A surface Ti atom (bonded to H and 8 Si, and to C and In of the adsorbate; level with the adsorbate-free surface's top heavy atom) beside reacted InMe3 (split into C2H6In (on Si and Ti) and CH3 (on Si)) on clean C54-TiSi₂(001) (coverage 0.64 per nm²) was studied in RPBE ΔSCF on r2SCAN+rVV10 geometries (remark: its lab check passed, but had no case like this; the thin slab distorts; the surface is metastable, as it has a lower form; its calibration, in a metal, may not carry over; other products may be lower), where its core-level Ti 2p3/2 binding energy (from the Fermi level, calibrated to one measured line) equals 454.02 eV.